Calculated properties

| Compound | Space group | System | Method | Formation enthalpy [eV per atom] |
|---|---|---|---|---|
| Na$_{2}$ZnGe | Cmcm | - | DFT-PBE | -0.15 |
| PdSBr$_{2}$ | P$\bar{1}$ | - | r²SCAN+rVV10 | -0.30 |
| cubic rubidium lead fluoride | - | - | r²SCAN+rVV10 | -2.65 |
| BaZn$_{2}$Si$_{2}$ | I4/mmm | - | r²SCAN+rVV10 | -0.37 |
| Be$_{7}$P$_{2}$Se$_{4}$ | P$\bar{4}$m2 | - | DFT-r2SCAN | -0.70 |
| YInCl4 | C2/c | - | r²SCAN+rVV10 | -2.13 |
| YB$_{3}$C | P4/mbm | - | DFT-r2SCAN | -0.40 |
| V(OH)$_{2}$ | P$\bar{3}$m1 | - | HSE06+D3 | -1.61 |
| YCrV2O6 | C2/c | - | DFT-PBE | -2.44 |
| HfCo5 | P6/mmm | - | DFT-PBE | -0.12 |
| GdAg2 | Imma | - | DFT-r2SCAN | -0.24 |
| KCu$_{2}$I$_{3}$ | Cmc2$_{1}$ | - | r²SCAN+rVV10 | -0.62 |
| LiInSe2 | C222 | no spin | DFT-r2SCAN | -1.05 |
| BaSrI$_{4}$ | I4$_{1}$/amd | - | r²SCAN+rVV10 | -1.97 |
| CrNb$_{2}$S$_{4}$ | Cc | - | r²SCAN+rVV10 | -1.23 |
| AgMnFeO$_{4}$ | P2/m | - | r²SCAN+U | -1.41 |
| Mg$_{2}$Ta$_{2}$Ir$_{3}$Pt | P4$_{2}$/mcm | - | DFT-PBE | -0.60 |
| BaSrAl$_{8}$Te$_{14}$ | P1 | - | r²SCAN+rVV10 | -0.78 |
| Li$_{2}$ZnO$_{2}$ | P$\bar{4}$m2 | - | DFT-r2SCAN | -1.77 |
| KNi2Se2 | I4/mmm | - | DFT-PBEsol | -0.54 |
| Na$_{2}$LiSb | P6$_{3}$/mmc | - | DFT-r2SCAN | -0.64 |
| CsYSe$_{2}$ | P6$_{3}$/mmc | - | r²SCAN+rVV10 | -2.05 |
| BaSrO2 | I41/amd | - | HSEsol | -2.73 |
| Sr$_{4}$Be$_{3}$Ge$_{3}$F$_{2}$ | R3m | - | DFT-r2SCAN | -1.37 |
| CsMn2SbS | I4mm | - | DFT-r2SCAN | -0.83 |
| BaPaUO$_{6}$ | P4$_{2}$/mmc | - | r²SCAN+U | -3.66 |
| Fe$_{3}$OCl$_{6}$ | Amm2 | - | r²SCAN+U+rVV10 | -1.13 |
| Rb$_{2}$TaO$_{3}$F | I4mm | - | HSEsol | -2.77 |
| FeSI | I2$_{1}$2$_{1}$2$_{1}$ | - | DFT-r2SCAN | -0.36 |
| Cs$_{5}$BiO$_{5}$ | Cm | - | DFT-r2SCAN | -1.32 |
| LaRuSiH | P4/nmm | - | DFT-r2SCAN | -0.86 |
| Ca$_{2}$Pd$_{3}$Ge | R$\bar{3}$m | - | DFT-r2SCAN | -0.81 |